Calculations on Sr2OI2 [Ibam, No. 72] (+2% biaxial strain in the (100) plane, other dimensions held) with r2SCAN meta-GGA yield a mean distance to the nearest neighbour of 2.823 Å, a shortest distance from O to its first shell of neighbours of 2.396 Å and a longest distance from O to its first shell of neighbours of 2.396 Å.